| Formula | Symmetry | System | Theory | Result |
|---|---|---|---|---|
| Sr2ZrSnO6(100) surface | No. 87 | 11.6-Å-thick slab | MACE-MPA-0+D3(BJ) (machine-learned potential) | surface energy 1.40 J/m2 |
| CdZn3O4 | No. 156 | - | GGA-PBE | lattice constant a 3.348 Å; lattice constant c 11.01 Å |
| ScSbSeTe2 | No. 160 | - | PBE+D3(BJ) | lattice constant a 4.078 Å; lattice constant c 29.31 Å; density 5.913 g/cm³; mean distance to the nearest neighbour 2.838 Å; mean spacing of the layers 9.770 Å |
| ScAlN2(010) surface | No. 59 | 10.9-Å-thick slab | HSE06 hybrid DFT | computed smallest direct gap 2.294 eV |